HSEsol run on SrGeV2O8 (space group C2/m) finished: theoretical band gap = 4.62 eV
HSE06 run on TaMo3C2N2 (space group P-6m2), (11-20) face, t_film = 4.3 Å finished: theoretical band gap = 0.00 eV
r2SCAN run on HfGeTe, (100) film, about 10 Å thick, with Sn for the outermost Ge finished: theoretical band gap = 0.00 eV
PBEsol run on NbW2Mo (space group Fm-3m), (110) face, t_film = 6.7 Å finished: theoretical band gap = 0.00 eV